{"compound": "HfVSn", "space_group": "P4/nmm", "method": "r2SCAN", "Fermi-level density of states [per eV per atom]": 0.48}
{"compound": "La₁₂Zn₅Sn", "space_group": "Immm", "method": "r2SCAN", "Fermi-level density of states [per eV per atom]": 1.01}